Computed values

| Formula | Symmetry | Case | Method | Remark | Activation barrier Ea for dissociative adsorption of CO₂(g) calculated with the r2SCAN functional [eV] | Kinetic barrier to dissociation of surface-bound CO₂ with the r2SCAN meta-GGA [eV] | r2SCAN transition-state energy for CO₂ dissociation [eV] | CO₂ dissociated-state energy with the fragments next to each other (r2SCAN meta-GGA) [eV] |
|---|---|---|---|---|---|---|---|---|
| Cs₄Bi₂S | C2/m | (201̄) surface plane | DFT-r2SCAN | on (20−1), C next to Cs, O to Bi and Cs | 1 | 1.74 | 1.00 | 0.74 |
| CaHg₂In | Fm3̄m | (110) surface plane | DFT-r2SCAN | on (110), next to Ca | 0.64 | 1.38 | 0.64 | 0.50 |